{"formula": "AlGaN₂", "sg": "P3m1", "case": "1 + 1 superlattice", "xc": "GLLB-SC", "calculated E_g [eV]": 4.31}
{"formula": "BiSbSe₃", "sg": "Cc", "xc": "RPBE", "calculated E_g [eV]": 0.74}
{"formula": "ZrSnSe₂S₂", "sg": "Cmmm", "case": "1 + 1 superlattice", "xc": "DFT (PBE)", "calculated E_g [eV]": 0.00}
{"formula": "TaWSi₂C₄", "sg": "I4̄", "case": "1 + 1 superlattice", "xc": "DFT (PBE)", "calculated E_g [eV]": 0.00}
{"formula": "GeSi2", "sg": "I41/amd", "xc": "rSCAN", "calculated E_g [eV]": 0.64}
{"formula": "HgMgSe2", "sg": "P63mc", "xc": "GW (G0W0@PBEsol)", "calculated E_g [eV]": 0.73}
{"formula": "TiN", "sg": "P6₃/mmc", "xc": "r2SCAN meta-GGA", "calculated E_g [eV]": 0.00, "experimental value": "TiN (rock-salt (B1), Fm-3m): band gap = 0 eV (a metal, no gap)"}
{"formula": "HfTiNb2C2N2", "sg": "P3m1", "case": "2 + 2 superlattice", "xc": "DFT-LDA", "calculated E_g [eV]": 0.00}
{"formula": "In₂TeSe", "case": "free-standing 2D crystal, two layers, parallel, Se over Te", "xc": "HSE06 hybrid DFT", "calculated E_g [eV]": 1.57}
{"formula": "InAlAs2", "sg": "Pmc21", "xc": "HSE06 hybrid DFT", "calculated E_g [eV]": 1.62}
{"formula": "Mn₂Ni₂SeSTe₂", "sg": "P3m1", "case": "1 + 1 superlattice", "xc": "revTPSS", "remark": "doubtful", "calculated E_g [eV]": 0.00}
{"formula": "NaCl-type MgSe", "xc": "GW (G0W0@PBE)", "calculated E_g [eV]": 2.84, "experimental value": "MgSe (zinc blende, F-43m): band gap = 4.05 eV (300 K)"}